Calculated properties

At the DFT-HSE06 level, interstitial H in Cu2InAlS4 (I-4) shows a transition level above valence band (+1/-1) of 1.30 eV and a transition level below conduction band (+1/-1) of 0.77 eV.
According to r2SCAN+rVV10 with HSE06 band edges, Sn on As's site in InAsSe3 (Cmc21) (remark: further charges may be stable) has an emission width at 300 K (hole capture at charge -1) of 0.25 eV.